## HgSeS2 (space group C2/c, no. 15)
DD-RSH-CAM with spin-orbit coupling results
calculated band gap: 1.90 eV

## HfSO7Se (space group Pmn2_1, no. 31)
DFT-HSE06 results
calculated band gap: 5.93 eV